First-principles data

## C3Ge2Si2Sn [No. 1]
DFT (PBEsol) results
average volume per atom: 14.4 Å³/atom

## CN4VZr4 [No. 107]
DFT (PBEsol) results
average volume per atom: 11.4 Å³/atom

## MoNbSe4 [No. 8]
r2SCAN+D3(BJ) results
average volume per atom: 21.1 Å³/atom

## Cu2O3 [Fdd2]
SevenNet-l3i5 (machine-learned potential) results
average volume per atom: 10.4 Å³/atom